First-principles data

crystal, symmetry, case, functional, remark, result
amorphous Al₂O₃ surface with an OH density of 7.2 nm⁻², -, "reaction O-H* + benzaldehyde → O-(benzaldehyde·H)*, 10 Pa gas pressure, 1.11 nm² cell", transition-state theory on ωB97M-V//r2SCAN+rVV10, r2SCAN+rVV10 missed its lab check on sticking probabilities; a higher saddle may lie on the way; no saddle was found; one patch of a glass that a learned potential made; other bonds change too; the path is probably at a poor site; the slab has a lower form, "log10 of the forward rate per site in s⁻¹, ignoring the reverse reaction (250 °C) 4.3"
the gas-phase reaction LaCp3(NH2Me) → LaCp3 + MeNH2, -, -, CCSD(T)//PBE0-D3(BJ), not checked against measurements, bond dissociation enthalpy at 298 K 87.4 kJ/mol
EI fragmentation Co(SiH₃)(CO) + e⁻ → [SiH₃]⁺ + Co(CO) + 2e⁻ (gas phase), -, -, ωB97M-V//ωB97X-D3(BJ), not checked against measurements; spin-contaminated, thermochemical threshold energy at 0 K 10.78 eV
SiClF₃* → SiClF₂* + F* on the Si-terminated Mo₃Si(110) surface, -, -, rev-vdW-DF2, -, F-Si distance in the transition state (breaking bond) 1.88 Å; magnitude of the transition state's imaginary frequency (rigid slab) 66 cm-1; net Bader charge on the adsorbate in the transition state -0.83 e; zero-point correction to the forward barrier -0.05 eV
substitutional Cl on Ti sites at the (131) twin boundary in C54 TiSi₂, -, "1.37 solute atoms per nm², axes named a < b < c", PBEsol + Landauer transport, the same calculation in r2SCAN missed its lab check on pure metals' clean boundaries; may not be converged, specific resistance added to the clean boundary's 0.020 fΩ m²; specific resistance 1.94 fΩ m²; mean electron reflection probability 54.7 %; Landauer conductance per area 0.2820 ×10¹⁵ S/m²
"hydroxylated monoclinic HfO₂(-111) surface (2.3 terminal OH/nm², 2.3 bridging OH/nm²)", -, "I atom (bonded to C, and to Hf of the surface) of intact adsorbed EtI, areal coverage of 0.76 per square nanometer", r2SCAN ΔSCF on r2SCAN+rVV10 geometries, not checked against measurements, core-level I 3d5/2 binding-energy shift (relative to I bonded to C in gaseous EtI) -0.34 eV; initial-state part of the I 3d5/2 shift (relative to I bonded to C in gaseous EtI) 0.99 eV; final-state (screening) part of the I 3d5/2 shift (relative to I bonded to C in gaseous EtI) -1.33 eV
3C-SiC, F-43m, interstitial Pt, r²SCAN, -, Bader charge of the Pt atom (defect charge +2) -0.79 e; Bader charge of the Pt atom (defect charge +1) -0.90 e; Bader charge of the Pt atom (defect charge 0) -1.00 e
B on Si's site with added H near the interface of HfO2/SiO2 on Si0.75Ge0.25(001) strained to Si, -, "3.1 Å into the Si₀.₇₅Ge₀.₂₅ from interface 1, its upper (001) face against SiO₂", HSE06, one site in one model; not checked against measurements, passivation reaction energy (negative if exothermic) exchanging atoms with H2 molecules (Fermi level at mid-gap of Si0.75Ge0.25) 0.55 eV
aluminium arsenide, -, "substitutional Cu on the Al site, charge state -2", r²SCAN, -, displacement of Cu from the lattice site 0.00 Å
amorphous In-Ga-Zn oxide (In:Ga:Zn = 3:1:1), -, "O atom (bonded to 2 In and 1 Ga; 3.65 Å from the defect) at an O vacancy (charge +2; the missing O was bonded to 3 In; nearest metals In at 2.6 Å, In at 2.6 Å, In at 2.7 Å, In at 3.1 Å and In at 3.5 Å)", HSE06 on r2SCAN geometries, such values missed their lab check; a learned potential made the glass, quadrupole coupling C_Q of ¹⁷O 6.18 MHz
c-diindium trioxide, -, "O self-interstitial complexed with substitutional Sn on the In site, charge +1, on the In site with 6 O at 2.13 to 2.23 Å, atom: In with 7 O at 2.15 to 2.23 Å, 2.2 Å from the defect", r²SCAN, -, Bader charge of In (ground state) 1.98 e; change in the Bader charge of In (from the perfect crystal) 0.05 e
α-cristobalite SiO₂(101) slab with single (Q3) silanols at a coverage of 4.9 nm⁻², -, "surface O atom (bonded to Si, and to Si of the adsorbate; 0.1 Å above the adsorbate-free surface's top heavy atom) beside the adsorbed product of the step O-SiH(NMe2)2* → O-SiH(NMeCH2)* + HNMe2 (earlier: SiH(NMe2)3 binds at O-H and loses NMe2 as HNMe2), areal coverage of 0.61 per square nanometer", PBEsol ΔSCF on r2SCAN+rVV10 geometries, "its lab check passed, but had no case like this; the product may have lower forms", "core-level O 1s binding energy (from the vacuum level of the adsorbate-free surface, calibrated to one measured line) 538.23 eV; core-level O 1s binding-energy shift (relative to the substrate's own line) 0.29 eV"
formation of cyclo[CCH(O)CHCHCHCH₂]* and H* from cyclo[CH(O)CHCH₂CHCHCH]* on the Rh(211) facet, -, -, harmonic transition-state theory on RPBE//rev-vdW-DF2, -, "log10 of the forward rate constant in s⁻¹ (200 °C) 3.2; log10 of the forward rate constant in s⁻¹ (300 °C) 4.9; log10 of the forward rate constant in s⁻¹ (400 °C) 6.1; log10 of the backward rate constant in s⁻¹ (300 °C, per site at unit coverages) 6.2"
reaction AlH(N(CH3)3)* → Al(N(CH3)3)* + H* on Al-terminated Al3Ti(110), -, -, r2SCAN+rVV10//rev-vdW-DF2, this method puts whole depositions too far uphill, reaction energy (each species adsorbed separately) 0.10 eV
3C-SiC (F-43m) at a substitutional Al doping level of 4.5×10²⁰/cm³ (0.926% of C sites), -, "regularly spaced neutral dopants, constrained to the pristine r2SCAN cell, no SO coupling", LAK on r2SCAN geometries, not checked against measurements, shift of the valence band edge on doping (aligned at the host's cores) -0.068 eV; spectral weight kept by the valence band edge 88 %; share of the valence band edge on Al 0.4 %; spin splitting of the valence band edge (minority minus majority) 0.008 eV; shift of the conduction band edge on doping (aligned at the host's cores) -0.002 eV; spectral weight kept by the conduction band edge 98 %
alpha-diarsenic triselenide, -, "substitutional Si on the Se site, Wyckoff position 4e, coordinated by 2 As at 2.43 Å on average", HSE06, -, highest stable charge 2 e; lowest stable charge -2 e
amorphous In-Ga-Zn oxide (In:Ga:Zn = 5:1:6), -, "In atom (bonded to 6 O; to 5 O without the defect; 3.76 Å from the defect) at an O vacancy (charge 0; the missing O was bonded to 1 In, 1 Ga and 1 Zn; nearest metals Ga at 1.5 Å, Zn at 1.7 Å, In at 2.4 Å, Zn at 3.2 Å and In at 3.7 Å)", HSE06 on r2SCAN geometries, "such values missed their lab check, which had only other elements; a learned potential made the glass", quadrupole coupling C_Q of ¹¹⁵In 322 MHz
"initially bare Cu(100), after adsorbing 3.9 I per nm²", -, "reaction 1/2 I2(g) → I(surface), 1.01 nm² cell", RPBE//r2SCAN+rVV10, r2SCAN+rVV10 missed its lab check, mean reaction energy (from zero up to this coverage) -1.41 eV; mean reaction energy (from 1.0 per nm² up to this coverage) -1.43 eV
magnesium monoxide, -, Cu interstitial, HSE06, a lower state may be missing; less sure for a partly filled d or f shell; the host's gap may be too narrow; this method missed its lab check, transition level above valence band (+2/+1) 0.99 eV; transition level below conduction band (+2/+1) 5.55 eV; transition level above valence band (+1/0) 6.39 eV; transition level below conduction band (+1/0) 0.15 eV
BH₂N(C(CH₃)(NCH₃))(CH₃) adsorbed at the (111) facet of Ir, -, -, rev-vdW-DF2, "a bond is so stretched that an adsorbate may be little more than its pieces; some starts fell apart, so it may be short-lived", shortest bond from adsorbate B to surface Ir 2.17 Å; shortest bond from adsorbate H to surface Ir 1.66 Å; shortest bond from adsorbate N to surface Ir 2.09 Å; shortest bond from adsorbate C to surface Ir 2.08 Å; B-H bond length within the adsorbate 1.21 Å; B-N bond length within the adsorbate 1.52 Å
second intermediate in the aqueous oxidation of the Si-H bond of Si(SiH3)2(OH)-H (a cluster model of silicon) by peracetic acid, -, "3 further explicit waters, etchant at 1 mol/L, multistep oxidation; at this point: adduct", ωB97M-V/SMD//B3LYP-D4, -, Si-H Wiberg bond order (bond to the leaving group) 0.92; intrinsic atomic orbital charge on the central Si 0.61 e; intrinsic atomic orbital charge on the leaving H -0.14 e
O at the asymmetric 61.9° grain boundary (1 -5 5)/(-7 -1 1) (Σ17) in bcc Mo, -, "lowest-energy configuration found, 5.64 solute atoms/nm²", r²SCAN, not checked against measurements; a lower structure may exist, segregation energy from its most stable site in bulk Mo (negative if bound) (mean per solute atom) -2.75 eV
gas-phase ion-pair formation e⁻ + SnMe3F → SnMe2F⁺ + CH3⁻ + e⁻, -, -, ωB97M-V//ωB97X-D3(BJ), not checked against measurements, thermochemical threshold energy at 0 K 9.99 eV
beta-Ga2O3, C2/m, interstitial K, r²SCAN, -, Bader charge of the K atom (defect charge +1) 0.77 e
gas-phase dissociative electron attachment e⁻ + ZrCl(OEt) → ZrCl⁻ + OEt, -, -, PBE0-D3(BJ)//ωB97X-D3(BJ), not checked against measurements; a ground state's spin is unsure; a structure keeps a stray imaginary mode, thermochemical threshold energy at 0 K 4.06 eV
amorphous 3:1:2 indium-gallium-zinc oxide, -, "O atom (bonded to 2 In, 1 Ga and 1 Zn; 2.77 Å from the defect) at an O vacancy holding one H (charge -1; as H on metal; the missing O was bonded to 2 In and 2 Zn; nearest metals In at 1.3 Å, In at 1.7 Å, In at 2.8 Å, Zn at 3.8 Å and Ga at 3.8 Å)", r²SCAN, "not checked against measurements; a learned potential made the glass; metals trap two of the electrons, and in HSE06 such forms are almost never as stable as charge +1; without the cell's charged background, about 0.2 eV higher per unit of positive charge; with the core hole its sign may differ", initial-state O 1s binding-energy shift (relative to its element's mean in the defect-free film) -0.35 eV; initial-state O 1s binding-energy shift (relative to the same atom without the defect) -0.05 eV
the gas-phase dissociative ionization e⁻ + TeOF → TeF + O⁺ + 2 e⁻, -, -, PBE0-D3(BJ)//ωB97X-D3(BJ), not checked against measurements, thermochemical threshold energy at 0 K 17.68 eV
5-layer stack of BN in Ab Ca Ab Bc Cb stacking, -, "registry given bottom first, anions in caps", LDA, not checked against measurements, lattice constant (fixed at the lone layer's) 2.489 Å; electrostatic potential step (vacuum above minus below) 146.2 mV; out-of-plane 2D polarization (positive upward) 1.294 pC/m
CH₃CCHCCH₂ adsorbed on Si-terminated PtSi(011) (axes b < a < c), -, -, RPBE//rev-vdW-DF2, the same calculation in rev-vdW-DF2 missed its lab check, formation energy (against CH4(g) and H2(g)) 5.47 eV
gas-phase silyl group transfer between TiI₄ and Si₂H₆ producing Ti(SiH₃)I₃ and SiH₃I, -, -, transition-state theory with Eckart tunneling on r2SCAN-D4//ωB97X-D3(BJ), not checked against measurements, "log10 of the rate constant in cm³ molecule⁻¹ s⁻¹ (100 °C, high-pressure limit) -38.0; log10 of the rate constant in cm³ molecule⁻¹ s⁻¹ (200 °C, high-pressure limit) -33.0; log10 of the rate constant in cm³ molecule⁻¹ s⁻¹ (300 °C, high-pressure limit) -29.7; log10 of the rate constant in cm³ molecule⁻¹ s⁻¹ (400 °C, high-pressure limit) -27.3"
amorphous 1:1:4 indium-gallium-zinc oxide, -, "O atom (bonded to 2 Ga and 1 Zn; 2.52 Å from the defect) at an O vacancy holding one H (charge +1; as H on metal; the missing O was bonded to 1 In, 1 Ga and 2 Zn; nearest metals Ga at 1.9 Å, Zn at 2.0 Å, In at 2.5 Å, Zn at 2.6 Å and Zn at 3.3 Å)", LAK on r2SCAN geometries, such values missed their lab check; a learned potential made the glass, quadrupole coupling C_Q of ¹⁷O 4.17 MHz
"one Co atom in Ta(110) (substitutional site, top surface layer)", -, -, RPBE on rescaled rev-vdW-DF2 geometries, the same calculation in rev-vdW-DF2 missed its lab check on pure metals; a lower magnetic state may have been missed; reference state: a lower magnetic state may have been missed, "segregation energy (from the like site 4.6 Å deep, negative if this site is favored) -0.26 eV"